Relaxed structures from a DFT study of interstitial Ni at the Si core of the basal 90° Shockley partial in SiC (P63mc)

They can include metastable forms and reference structures, such as a clean host or a free molecule. Learned potentials proposed many of the starting structures, and made any amorphous part.

The defect in the dipole's cell (C448NiSi448), relaxed in r2SCAN:
897
Lattice="19.5304 -20.1947 -1.4829 17.7455 20.1947 1.5496 0 0 12.3107" pbc="T T T"
C 7.015 -2.98 -0.085
C 28.499 -2.692 -0.098
Si 5.339 -2.253 -0.106
Si 32.043 -2.151 -0.059
C 19.113 -17.968 -0.04
Si 20.909 -17.343 -0.039
C 15.696 -15.419 -0.019
C 20.988 -15.449 -0.013
Si 17.468 -14.798 -0.012
Si 22.779 -14.825 -0.005
C 17.501 -12.906 0.011
C 22.816 -12.92 0.022
Si 15.736 -12.277 0.012
Si 21.042 -12.285 0.02
Si 26.39 -12.312 0.047
C 10.427 -10.419 0.023
C 15.734 -10.398 0.033
C 21.05 -10.39 0.04
Si 13.961 -9.781 0.032
Si 19.27 -9.76 0.041
C 8.647 -7.954 0.005
Si 10.419 -7.359 0.037
C 31.827 -5.317 0.023
Si 6.937 -4.853 -0.033
Si 28.248 -4.589 0.032
C 33.788 -2.815 -0.023
C 26.4 -10.394 0.054
Si 24.621 -9.744 0.052
C 13.938 -7.903 0.052
C 19.245 -7.864 0.062
C 24.617 -7.825 0.069
C 29.979 -7.827 0.055
Si 15.692 -7.26 0.061
Si 21.016 -7.231 0.069
Si 26.406 -7.167 0.07
C 10.411 -5.51 0.062
C 15.638 -5.376 0.087
C 20.957 -5.338 0.092
C 26.399 -5.236 0.084
Si 12.136 -4.82 0.086
Si 17.384 -4.728 0.094
Si 22.725 -4.693 0.102
C 12.081 -2.935 0.134
C 17.266 -2.835 0.119
C 22.595 -2.794 0.135
Si 15.472 -2.219 0.128
Si 20.768 -2.183 0.126
Si 25.916 -1.974 0.118
C 20.556 -0.299 0.143
Si 18.752 0.326 0.133
Si 10.319 -2.408 0.157
C 15.246 -0.334 0.155
Si 13.42 0.279 0.2
Si 23.971 0.416 0.193
C 25.737 -0.15 0.287
C 9.896 -0.574 0.452
C 8.31 -0.558 1.1
Si 29.495 -1.979 1.314
C 29.705 -0.143 1.27
C 4.445 -2.876 1.445
Si 7.892 -2.391 1.441
Si 2.724 -2.213 1.447
C 2.94 -0.317 1.407
Si 4.765 0.294 1.362
Si 31.473 0.416 1.41
C 4.942 2.185 1.427
Si 6.78 2.769 1.437
Si 18.254 -17.331 1.502
C 23.66 -15.469 1.53
C 18.333 -15.439 1.524
Si 14.833 -14.779 1.524
Si 20.114 -14.811 1.53
C 14.856 -12.896 1.547
Si 13.09 -12.275 1.549
Si 7.767 -7.352 1.537
C 7.781 -5.496 1.52
C 31.139 -2.77 1.531
Ni 27.436 -2.526 1.474
Si 34.698 -2.184 1.521
C 34.898 -0.289 1.482
Si 36.699 0.335 1.494
C 31.608 2.292 1.49
Si 33.377 2.891 1.505
Si 28.161 3.01 1.519
C 6.822 4.678 1.494
C 28.176 4.86 1.537
Si 29.946 5.446 1.535
Si 10.432 10.439 1.546
C 15.805 12.309 1.528
C 21.102 12.283 1.532
Si 17.589 12.932 1.525
Si 22.873 12.887 1.534
Si 12.248 12.973 1.526
C 17.654 14.824 1.502
C 22.912 14.763 1.509
Si 14.117 15.482 1.497
Si 19.444 15.452 1.498
C 19.568 17.349 1.465
Si 17.828 17.996 1.464
C 20.152 -12.912 1.554
C 25.489 -12.943 1.578
Si 18.383 -12.282 1.555
Si 23.713 -12.294 1.567
C 13.086 -10.409 1.567
C 18.387 -10.394 1.576
C 23.724 -10.389 1.584
Si 11.312 -9.809 1.565
Si 16.611 -9.766 1.576
Si 21.94 -9.756 1.584
Si 27.293 -9.744 1.596
C 11.3 -7.947 1.576
C 16.584 -7.877 1.597
C 21.921 -7.853 1.604
C 27.298 -7.815 1.606
Si 13.051 -7.3 1.593
Si 18.346 -7.244 1.604
Si 23.699 -7.214 1.611
Si 29.089 -7.172 1.601
C 13.015 -5.426 1.62
C 18.286 -5.356 1.629
C 23.649 -5.317 1.633
C 29.11 -5.246 1.603
Si 9.542 -4.918 1.602
Si 14.747 -4.753 1.631
Si 20.042 -4.714 1.636
Si 25.429 -4.657 1.638
Si 30.946 -4.67 1.567
C 10.508 2.085 1.649
C 26.426 2.372 1.638
Si 12.3 2.77 1.649
Si 17.692 2.839 1.643
C 12.235 4.673 1.605
C 17.61 4.728 1.613
C 22.912 4.77 1.614
Si 8.627 5.289 1.562
Si 14.018 5.332 1.605
Si 19.374 5.368 1.609
Si 24.659 5.431 1.596
C 8.636 7.221 1.556
C 13.992 7.24 1.579
C 19.337 7.26 1.584
C 24.641 7.3 1.577
C 29.952 7.316 1.557
Si 12.204 7.865 1.57
Si 17.557 7.881 1.579
Si 22.867 7.895 1.579
Si 28.178 7.918 1.561
C 12.209 9.777 1.551
C 17.552 9.771 1.557
C 22.856 9.766 1.562
Si 15.778 10.408 1.55
Si 21.089 10.397 1.555
Si 26.397 10.378 1.565
C 9.558 -3.088 1.667
C 14.645 -2.86 1.664
C 19.916 -2.82 1.662
C 25.261 -2.755 1.728
Si 12.863 -2.261 1.683
Si 18.11 -2.2 1.66
Si 23.425 -2.144 1.697
C 17.906 -0.315 1.674
C 23.185 -0.266 1.731
Si 16.095 0.31 1.686
Si 21.389 0.345 1.692
C 15.93 2.203 1.653
C 21.233 2.235 1.651
Si 22.968 2.892 1.651
C 12.572 -0.378 1.766
Si 10.702 0.186 1.893
Si 26.614 0.509 1.874
Si 7.495 0.208 2.747
Si 28.85 0.519 2.779
C 5.625 -0.359 2.872
C 19.112 -17.968 3.039
Si 20.908 -17.344 3.039
Si 6.938 -4.853 3.044
C 7.015 -2.98 2.993
Si 5.339 -2.253 2.972
C 32.264 -0.256 2.973
Si 2.083 0.323 2.955
Si 34.058 0.353 3.019
C 7.687 2.106 2.967
C 2.248 2.215 2.978
C 34.217 2.243 3.043
C 29.008 2.375 3.031
Si 4.061 2.828 2.974
Si 30.769 2.938 3.037
Si 5.932 5.335 3.034
C 14.988 14.841 3.043
C 20.296 14.807 3.042
Si 22.076 15.422 3.039
Si 16.791 15.465 3.038
C 16.918 17.363 3.011
C 15.69 -15.426 3.059
C 20.987 -15.45 3.065
Si 17.465 -14.802 3.066
Si 22.779 -14.825 3.073
C 17.499 -12.908 3.089
C 22.815 -12.92 3.1
Si 15.735 -12.278 3.09
Si 21.042 -12.286 3.098
Si 26.389 -12.312 3.124
C 10.428 -10.419 3.1
C 15.734 -10.398 3.11
C 21.05 -10.391 3.119
C 26.398 -10.395 3.131
Si 13.961 -9.781 3.11
Si 19.27 -9.761 3.119
Si 24.616 -9.75 3.129
C 8.648 -7.954 3.082
C 13.938 -7.903 3.129
C 19.244 -7.865 3.14
C 24.606 -7.837 3.147
C 29.98 -7.833 3.137
Si 10.419 -7.359 3.115
Si 15.692 -7.26 3.139
Si 21.015 -7.232 3.147
Si 26.389 -7.185 3.149
C 10.411 -5.51 3.139
C 31.829 -5.32 3.107
C 33.778 -2.812 3.075
Si 32.023 -2.146 3.067
Si 9.544 2.694 3.139
C 9.528 4.627 3.119
C 25.542 4.828 3.134
C 30.811 4.812 3.067
Si 11.319 5.298 3.134
Si 16.705 5.355 3.147
Si 22.024 5.387 3.148
Si 27.298 5.461 3.087
C 11.31 7.221 3.111
C 16.67 7.253 3.121
C 21.993 7.271 3.123
C 27.293 7.322 3.098
Si 9.531 7.867 3.096
Si 14.884 7.873 3.115
Si 20.217 7.886 3.119
Si 25.518 7.911 3.111
C 9.538 9.789 3.085
C 14.884 9.772 3.093
C 20.208 9.768 3.098
C 25.511 9.771 3.105
Si 13.107 10.416 3.087
Si 18.439 10.404 3.092
Si 23.738 10.385 3.098
C 13.132 12.328 3.069
C 18.461 12.3 3.068
C 23.74 12.258 3.078
Si 14.926 12.944 3.064
Si 20.238 12.918 3.067
C 15.638 -5.377 3.165
C 20.956 -5.34 3.171
C 26.356 -5.276 3.17
Si 12.136 -4.82 3.163
Si 17.384 -4.728 3.172
Si 22.723 -4.695 3.181
Si 28.153 -4.603 3.154
C 12.081 -2.935 3.212
C 17.266 -2.835 3.198
C 22.582 -2.798 3.224
Si 10.319 -2.408 3.234
Si 15.472 -2.219 3.206
Si 20.763 -2.186 3.209
C 15.246 -0.334 3.233
C 20.553 -0.301 3.226
Si 18.752 0.325 3.213
C 13.24 2.171 3.201
C 18.594 2.217 3.187
C 23.854 2.27 3.192
Si 15.013 2.819 3.186
Si 20.344 2.856 3.185
Si 25.566 2.964 3.173
C 14.932 4.711 3.15
C 20.269 4.741 3.154
C 28.034 -2.688 3.286
Si 26.145 -2.054 3.326
Si 13.42 0.279 3.278
Si 24.023 0.384 3.284
C 25.815 -0.199 3.399
C 9.896 -0.574 3.53
C 8.31 -0.558 4.178
C 29.625 -0.205 4.365
Si 4.766 0.294 4.439
C 4.446 -2.876 4.523
Si 7.892 -2.391 4.519
Si 2.725 -2.213 4.525
C 2.94 -0.317 4.485
Si 31.419 0.383 4.493
C 4.942 2.185 4.505
Si 6.78 2.769 4.515
C 19.568 17.349 4.544
Si 17.827 17.996 4.545
C 18.019 19.893 4.516
Si 18.25 -17.332 4.579
C 23.66 -15.47 4.608
C 18.331 -15.441 4.601
Si 14.833 -14.779 4.602
Si 20.113 -14.812 4.607
C 14.856 -12.896 4.625
C 20.151 -12.913 4.632
Si 13.09 -12.274 4.626
Si 18.383 -12.283 4.632
Si 23.713 -12.294 4.646
C 13.086 -10.408 4.644
Si 11.312 -9.809 4.642
Si 7.767 -7.351 4.615
C 7.781 -5.496 4.598
Si 30.93 -4.665 4.638
C 31.011 -2.762 4.596
Si 34.697 -2.186 4.603
Si 29.204 -2.062 4.582
C 34.898 -0.29 4.562
Si 36.698 0.335 4.574
C 31.589 2.273 4.569
Si 33.365 2.881 4.583
Si 28.167 3.013 4.595
C 6.821 4.678 4.572
C 28.179 4.862 4.613
Si 8.627 5.289 4.639
Si 29.948 5.447 4.612
C 8.636 7.22 4.634
C 29.953 7.317 4.634
Si 12.204 7.864 4.648
Si 28.179 7.918 4.638
C 12.209 9.776 4.629
C 17.552 9.771 4.634
C 22.857 9.766 4.64
Si 10.433 10.436 4.625
Si 15.778 10.407 4.628
Si 21.09 10.397 4.633
Si 26.397 10.378 4.642
C 15.805 12.309 4.606
C 21.102 12.283 4.61
Si 17.589 12.931 4.603
Si 22.874 12.887 4.611
Si 12.249 12.971 4.608
C 17.654 14.824 4.581
C 22.912 14.763 4.587
Si 14.116 15.484 4.581
Si 19.444 15.452 4.576
C 25.489 -12.944 4.656
C 18.386 -10.395 4.653
C 23.723 -10.39 4.664
Si 16.611 -9.766 4.654
Si 21.94 -9.755 4.663
Si 27.291 -9.747 4.675
C 11.3 -7.947 4.654
C 16.583 -7.877 4.675
C 21.921 -7.852 4.683
C 27.296 -7.821 4.683
Si 13.051 -7.3 4.67
Si 18.346 -7.244 4.682
Si 23.699 -7.212 4.689
Si 29.086 -7.18 4.676
C 13.015 -5.426 4.698
C 18.285 -5.357 4.707
C 23.649 -5.313 4.714
C 29.101 -5.257 4.672
Si 9.542 -4.918 4.679
Si 14.746 -4.753 4.709
Si 20.042 -4.715 4.715
Si 25.427 -4.651 4.723
C 9.558 -3.088 4.744
C 14.644 -2.861 4.742
C 19.913 -2.821 4.744
Si 18.108 -2.201 4.74
C 10.508 2.085 4.726
C 15.93 2.203 4.73
C 21.239 2.232 4.727
C 26.428 2.393 4.718
Si 12.3 2.77 4.726
Si 17.692 2.839 4.721
Si 22.978 2.881 4.727
C 12.235 4.673 4.683
C 17.609 4.728 4.691
C 22.915 4.764 4.69
Si 14.018 5.332 4.682
Si 19.373 5.367 4.687
Si 24.66 5.429 4.672
C 13.992 7.239 4.657
C 19.337 7.259 4.662
C 24.641 7.299 4.654
Si 17.557 7.881 4.657
Si 22.867 7.895 4.657
C 25.281 -2.753 4.807
Si 12.862 -2.261 4.761
Si 23.443 -2.156 4.774
C 12.571 -0.378 4.843
C 17.905 -0.316 4.753
C 23.197 -0.275 4.808
Si 16.094 0.31 4.764
Si 21.4 0.342 4.767
Si 10.702 0.186 4.97
Si 26.616 0.55 4.971
Si 7.495 0.208 5.824
C 5.625 -0.359 5.95
Si 28.836 0.541 5.871
Si 5.34 -2.253 6.05
C 32.247 -0.265 6.045
Si 2.084 0.322 6.032
C 7.687 2.106 6.045
C 19.11 -17.969 6.115
Si 20.907 -17.344 6.116
C 15.691 -15.425 6.137
C 20.987 -15.45 6.142
Si 17.464 -14.802 6.143
Si 6.938 -4.853 6.122
C 7.016 -2.98 6.07
C 33.752 -2.812 6.141
Si 31.979 -2.154 6.123
Si 34.046 0.349 6.092
C 2.248 2.214 6.056
C 34.211 2.239 6.12
C 29.009 2.39 6.113
Si 4.061 2.828 6.052
Si 30.769 2.94 6.116
C 30.812 4.814 6.145
Si 5.932 5.334 6.112
C 13.134 12.326 6.148
C 18.462 12.299 6.146
Si 14.927 12.943 6.142
Si 20.238 12.918 6.144
C 14.989 14.839 6.122
C 20.296 14.807 6.12
Si 22.076 15.422 6.117
Si 16.791 15.465 6.116
C 16.918 17.363 6.091
Si 22.779 -14.825 6.15
C 17.499 -12.908 6.167
C 22.815 -12.92 6.179
Si 15.736 -12.278 6.168
Si 21.042 -12.286 6.176
Si 26.389 -12.313 6.202
C 10.427 -10.418 6.178
C 15.734 -10.398 6.188
C 21.05 -10.391 6.197
C 26.399 -10.395 6.21
Si 13.961 -9.781 6.188
Si 19.27 -9.761 6.197
Si 24.619 -9.746 6.207
C 8.647 -7.953 6.16
C 13.937 -7.903 6.207
C 19.245 -7.864 6.218
C 24.613 -7.828 6.224
C 29.979 -7.833 6.212
Si 10.419 -7.359 6.192
Si 15.691 -7.261 6.217
Si 21.016 -7.232 6.225
Si 26.4 -7.176 6.226
C 10.411 -5.51 6.217
C 15.637 -5.377 6.243
C 20.956 -5.34 6.25
C 26.381 -5.253 6.244
C 31.823 -5.32 6.179
Si 12.136 -4.82 6.241
Si 17.383 -4.729 6.25
Si 28.185 -4.576 6.199
C 28.177 -2.604 6.175
Si 9.544 2.694 6.217
C 9.527 4.627 6.197
C 14.932 4.71 6.228
C 20.27 4.74 6.23
C 25.542 4.832 6.213
Si 11.319 5.297 6.212
Si 16.705 5.355 6.224
Si 22.025 5.384 6.224
Si 27.299 5.463 6.164
C 11.31 7.22 6.189
C 16.67 7.253 6.199
C 21.994 7.269 6.2
C 27.294 7.323 6.175
Si 9.531 7.866 6.174
Si 14.884 7.873 6.193
Si 20.218 7.885 6.197
Si 25.519 7.911 6.189
C 9.537 9.787 6.163
C 14.884 9.771 6.171
C 20.208 9.768 6.175
C 25.511 9.771 6.183
Si 13.107 10.415 6.165
Si 18.44 10.404 6.169
Si 23.738 10.386 6.175
C 23.741 12.258 6.156
Si 22.723 -4.693 6.26
C 12.081 -2.935 6.289
C 17.263 -2.836 6.275
C 22.588 -2.799 6.301
Si 10.319 -2.408 6.312
Si 15.47 -2.219 6.283
Si 20.768 -2.187 6.287
Si 26.217 -2.077 6.312
C 15.244 -0.334 6.311
C 20.559 -0.302 6.301
Si 18.754 0.324 6.289
C 13.24 2.171 6.278
C 18.596 2.217 6.264
C 23.861 2.262 6.27
Si 15.012 2.819 6.263
Si 20.348 2.854 6.261
Si 25.566 2.972 6.254
Si 13.419 0.279 6.356
Si 24.036 0.372 6.357
C 25.833 -0.218 6.464
C 9.896 -0.574 6.608
C 8.31 -0.558 7.256
C 29.629 -0.196 7.447
Si 4.766 0.294 7.517
C 4.447 -2.876 7.601
Si 7.892 -2.392 7.597
Si 2.726 -2.213 7.602
C 2.941 -0.317 7.562
C 34.895 -0.291 7.634
Si 36.696 0.334 7.648
Si 31.421 0.384 7.57
C 4.943 2.185 7.582
C 31.59 2.274 7.647
Si 6.78 2.769 7.593
C 6.821 4.678 7.649
C 19.57 17.349 7.621
Si 17.83 17.996 7.621
C 18.021 19.892 7.593
Si 18.252 -17.332 7.656
C 23.66 -15.469 7.685
C 18.332 -15.44 7.679
Si 14.834 -14.778 7.679
Si 20.113 -14.811 7.685
C 14.856 -12.895 7.703
C 20.152 -12.912 7.71
C 25.489 -12.943 7.733
Si 13.09 -12.274 7.704
Si 18.383 -12.283 7.71
Si 23.713 -12.293 7.723
C 13.086 -10.408 7.722
C 18.386 -10.394 7.731
C 23.725 -10.387 7.741
Si 11.311 -9.809 7.72
Si 16.611 -9.766 7.731
Si 21.941 -9.753 7.74
C 11.3 -7.947 7.732
Si 7.767 -7.351 7.693
Si 13.051 -7.3 7.748
Si 29.086 -7.173 7.748
C 7.781 -5.496 7.676
C 29.1 -5.24 7.736
Si 30.934 -4.663 7.715
C 31.014 -2.761 7.676
Si 34.692 -2.186 7.669
Si 29.216 -2.054 7.651
Si 33.364 2.881 7.661
Si 28.166 3.019 7.674
C 28.177 4.867 7.692
Si 8.627 5.288 7.717
Si 29.948 5.449 7.69
C 8.636 7.219 7.711
C 13.992 7.239 7.735
C 19.337 7.259 7.739
C 24.641 7.301 7.732
C 29.953 7.318 7.712
Si 12.204 7.864 7.726
Si 17.557 7.88 7.734
Si 22.867 7.896 7.734
Si 28.178 7.919 7.715
C 12.209 9.775 7.706
C 17.552 9.771 7.712
C 22.857 9.767 7.717
Si 10.432 10.435 7.702
Si 15.779 10.406 7.706
Si 21.09 10.397 7.71
Si 26.397 10.378 7.72
C 15.807 12.308 7.683
C 21.103 12.283 7.688
Si 17.59 12.931 7.681
Si 22.874 12.887 7.689
Si 12.248 12.972 7.683
C 17.656 14.823 7.658
C 22.913 14.763 7.665
Si 14.11 15.484 7.654
Si 19.445 15.452 7.653
Si 27.292 -9.745 7.752
C 16.583 -7.877 7.753
C 21.925 -7.849 7.76
C 27.298 -7.816 7.761
Si 18.346 -7.244 7.76
Si 23.705 -7.207 7.767
C 13.015 -5.426 7.776
C 18.285 -5.357 7.784
C 23.659 -5.306 7.79
Si 9.542 -4.918 7.757
Si 14.746 -4.753 7.787
Si 20.041 -4.715 7.792
Si 25.443 -4.642 7.796
C 9.558 -3.088 7.822
C 14.644 -2.861 7.82
C 19.909 -2.822 7.817
C 25.341 -2.742 7.844
Si 12.862 -2.261 7.839
Si 18.107 -2.201 7.815
Si 23.47 -2.154 7.833
C 17.904 -0.316 7.828
Si 16.094 0.31 7.84
Si 21.403 0.341 7.841
C 10.508 2.085 7.804
C 15.93 2.203 7.807
C 21.241 2.232 7.804
C 26.428 2.39 7.795
Si 12.3 2.77 7.804
Si 17.692 2.839 7.797
Si 22.98 2.879 7.802
C 12.235 4.673 7.761
C 17.609 4.727 7.768
C 22.916 4.763 7.766
Si 14.018 5.332 7.76
Si 19.374 5.367 7.763
Si 24.66 5.432 7.751
C 12.571 -0.378 7.921
C 23.206 -0.276 7.882
Si 10.702 0.186 8.048
Si 26.62 0.546 8.043
Si 7.495 0.208 8.902
Si 28.84 0.549 8.948
C 5.625 -0.359 9.028
C 7.016 -2.98 9.148
Si 5.34 -2.253 9.127
C 32.256 -0.263 9.12
Si 2.084 0.322 9.108
C 7.687 2.106 9.122
C 2.248 2.214 9.133
Si 4.061 2.828 9.129
C 19.113 -17.968 9.192
Si 20.909 -17.344 9.193
C 15.692 -15.424 9.214
C 20.988 -15.449 9.22
Si 17.466 -14.801 9.221
Si 22.779 -14.825 9.228
C 17.499 -12.908 9.245
Si 15.736 -12.277 9.245
C 8.647 -7.953 9.238
Si 6.938 -4.853 9.2
C 33.771 -2.813 9.21
C 28.184 -2.601 9.222
Si 32.009 -2.154 9.186
Si 34.052 0.35 9.167
C 34.213 2.24 9.197
C 29.008 2.396 9.191
Si 30.769 2.943 9.193
C 30.812 4.816 9.223
Si 5.932 5.334 9.189
Si 27.298 5.465 9.242
C 9.537 9.786 9.24
C 14.885 9.771 9.248
Si 13.108 10.414 9.241
Si 18.44 10.404 9.247
C 13.135 12.325 9.222
C 18.462 12.299 9.223
C 23.74 12.258 9.233
Si 14.927 12.942 9.218
Si 20.238 12.918 9.222
C 14.989 14.838 9.194
C 20.297 14.807 9.197
Si 22.076 15.422 9.194
Si 16.791 15.465 9.191
C 16.916 17.363 9.161
C 22.816 -12.919 9.256
Si 21.042 -12.285 9.253
Si 26.39 -12.312 9.28
C 10.427 -10.418 9.256
C 15.734 -10.398 9.266
C 21.051 -10.389 9.274
C 26.399 -10.394 9.287
Si 13.961 -9.781 9.266
Si 19.27 -9.76 9.274
Si 24.62 -9.744 9.285
C 13.937 -7.903 9.285
C 19.246 -7.864 9.295
C 24.616 -7.826 9.302
C 29.982 -7.836 9.282
Si 10.419 -7.359 9.27
Si 15.691 -7.26 9.294
Si 21.017 -7.231 9.302
Si 26.402 -7.173 9.305
C 10.411 -5.51 9.295
C 15.637 -5.377 9.321
C 20.959 -5.339 9.326
C 31.83 -5.323 9.251
C 26.385 -5.247 9.323
Si 12.136 -4.82 9.319
Si 17.383 -4.728 9.327
Si 22.727 -4.693 9.334
Si 28.192 -4.577 9.274
C 18.594 2.217 9.34
C 23.859 2.265 9.35
Si 9.544 2.694 9.295
Si 15.013 2.819 9.341
Si 20.345 2.855 9.335
Si 25.565 2.972 9.331
C 9.527 4.627 9.274
C 14.932 4.71 9.305
C 20.269 4.741 9.306
C 25.542 4.832 9.291
Si 11.319 5.297 9.29
Si 16.705 5.354 9.301
Si 22.024 5.387 9.299
C 11.31 7.22 9.267
C 16.67 7.252 9.276
C 21.993 7.27 9.276
C 27.293 7.325 9.253
Si 9.53 7.865 9.251
Si 14.884 7.872 9.27
Si 20.218 7.885 9.274
Si 25.518 7.912 9.267
C 20.208 9.768 9.253
C 25.51 9.772 9.26
Si 23.738 10.386 9.253
C 12.081 -2.935 9.367
C 17.264 -2.836 9.353
C 22.587 -2.798 9.357
Si 10.319 -2.408 9.39
Si 15.471 -2.219 9.361
Si 20.765 -2.185 9.353
Si 26.228 -2.067 9.372
C 15.245 -0.334 9.388
C 20.553 -0.302 9.372
Si 13.42 0.279 9.433
Si 18.752 0.325 9.363
Si 24.032 0.375 9.432
C 13.24 2.171 9.356
C 25.832 -0.214 9.54
C 9.896 -0.574 9.685
C 8.31 -0.558 10.333
C 29.636 -0.185 10.519
C 2.94 -0.317 10.639
Si 4.766 0.294 10.594
Si 31.43 0.391 10.644
Si 18.256 -17.33 10.733
C 4.445 -2.876 10.678
C 31.067 -2.76 10.724
Si 7.892 -2.391 10.674
Si 2.724 -2.213 10.679
Si 34.704 -2.186 10.742
Si 29.283 -2.053 10.676
C 34.903 -0.29 10.708
Si 36.701 0.335 10.724
C 4.942 2.185 10.66
C 31.594 2.278 10.724
Si 6.78 2.769 10.67
Si 33.368 2.883 10.738
C 6.821 4.678 10.727
C 17.654 14.823 10.734
C 22.912 14.763 10.743
Si 14.116 15.483 10.728
Si 19.444 15.452 10.73
C 19.57 17.349 10.697
Si 17.829 17.996 10.695
C 18.021 19.892 10.668
C 23.66 -15.469 10.763
C 18.333 -15.439 10.756
Si 14.835 -14.777 10.757
Si 20.114 -14.81 10.762
C 14.856 -12.895 10.78
C 20.152 -12.912 10.787
C 25.489 -12.943 10.811
Si 13.09 -12.274 10.782
Si 18.384 -12.282 10.787
Si 23.714 -12.292 10.801
C 13.086 -10.408 10.8
C 18.387 -10.394 10.808
C 23.725 -10.386 10.819
Si 11.311 -9.809 10.798
Si 16.611 -9.766 10.809
Si 21.941 -9.753 10.818
Si 27.293 -9.744 10.83
C 11.3 -7.947 10.81
C 16.584 -7.876 10.83
C 21.925 -7.849 10.838
C 27.301 -7.816 10.837
Si 7.767 -7.352 10.77
Si 13.051 -7.3 10.826
Si 18.346 -7.243 10.837
Si 23.705 -7.207 10.845
Si 29.093 -7.18 10.817
C 7.781 -5.496 10.753
C 29.12 -5.264 10.794
Si 9.542 -4.918 10.835
Si 30.947 -4.663 10.784
Si 28.165 3.022 10.753
C 12.235 4.673 10.838
C 17.61 4.728 10.846
C 22.912 4.769 10.841
C 28.176 4.868 10.77
Si 8.627 5.289 10.795
Si 14.018 5.332 10.838
Si 19.374 5.368 10.841
Si 24.659 5.431 10.829
Si 29.947 5.45 10.768
C 8.636 7.22 10.789
C 13.992 7.239 10.812
C 19.338 7.259 10.816
C 24.641 7.3 10.81
C 29.953 7.318 10.789
Si 12.205 7.864 10.803
Si 17.557 7.88 10.812
Si 22.867 7.895 10.812
Si 28.178 7.919 10.794
C 12.21 9.775 10.783
C 17.552 9.771 10.79
C 22.857 9.766 10.795
Si 10.434 10.434 10.776
Si 15.778 10.407 10.783
Si 21.089 10.397 10.788
Si 26.396 10.378 10.798
C 15.806 12.308 10.761
C 21.102 12.283 10.765
Si 17.59 12.931 10.758
Si 22.874 12.887 10.767
Si 12.25 12.97 10.757
C 13.015 -5.426 10.854
C 18.286 -5.355 10.861
C 23.659 -5.306 10.868
Si 14.746 -4.753 10.864
Si 20.043 -4.713 10.869
Si 25.443 -4.644 10.875
C 9.558 -3.088 10.9
C 14.644 -2.86 10.898
C 19.917 -2.82 10.893
C 25.29 -2.741 10.879
Si 12.863 -2.261 10.916
Si 18.11 -2.2 10.893
Si 23.426 -2.149 10.893
C 17.906 -0.315 10.906
Si 16.095 0.31 10.918
Si 21.388 0.345 10.912
C 10.508 2.085 10.882
C 15.93 2.203 10.885
C 21.234 2.235 10.879
C 26.427 2.39 10.872
Si 12.3 2.77 10.882
Si 17.692 2.839 10.875
Si 22.969 2.89 10.876
C 12.572 -0.378 10.999
C 23.181 -0.269 10.95
Si 10.702 0.186 11.126
Si 26.604 0.548 11.122
Si 7.495 0.208 11.98
Si 28.839 0.546 12.026
C 5.625 -0.359 12.105
C 32.274 -0.259 12.192
Si 2.083 0.323 12.187
Si 34.064 0.352 12.242
C 7.687 2.106 12.2
C 2.248 2.215 12.211
Si 4.061 2.828 12.207
C 16.922 17.362 12.238
C 34.219 2.243 12.274
C 29.009 2.394 12.266
Si 30.771 2.944 12.27
C 30.812 4.816 12.3
Si 5.932 5.335 12.267
Si 27.297 5.462 12.322
C 11.311 7.221 12.344
C 27.293 7.323 12.331
Si 9.531 7.867 12.329
Si 14.884 7.873 12.348
Si 25.518 7.911 12.345
C 9.539 9.789 12.317
C 14.884 9.772 12.326
C 20.208 9.768 12.331
C 25.511 9.771 12.338
Si 13.107 10.415 12.32
Si 18.439 10.404 12.324
Si 23.738 10.385 12.331
C 13.133 12.327 12.301
C 18.461 12.299 12.301
C 23.74 12.258 12.311
Si 14.926 12.943 12.295
Si 20.238 12.918 12.3
C 14.989 14.839 12.272
C 20.296 14.807 12.275
Si 22.076 15.422 12.272
Si 16.791 15.464 12.268
C 13.24 2.171 12.434
C 18.594 2.217 12.419
C 23.838 2.289 12.424
Si 9.544 2.694 12.372
Si 15.013 2.819 12.419
Si 20.344 2.856 12.415
Si 25.561 2.966 12.412
C 9.528 4.627 12.352
C 14.932 4.711 12.383
C 20.269 4.741 12.385
C 25.54 4.829 12.369
Si 11.319 5.298 12.367
Si 16.706 5.355 12.379
Si 22.024 5.387 12.379
C 16.67 7.253 12.354
C 21.993 7.271 12.355
Si 20.217 7.885 12.352
C 18.02 19.893 13.748
